| Crystal | Case | Functional | Remark | Elastic stiffness C11 [GPa] | Elastic stiffness C12 [GPa] | Elastic stiffness C13 [GPa] | Elastic stiffness C33 [GPa] | Elastic stiffness C44 [GPa] |
|---|---|---|---|---|---|---|---|---|
| w-AlN:Y with Y at 41.7% of cation sites | single-domain, fully relaxed Al28Y20N48 supercell, one special quasi-random structure | GGA-PBEsol | not checked against measurements | 222 | 123 | 120 | 179 | 68 |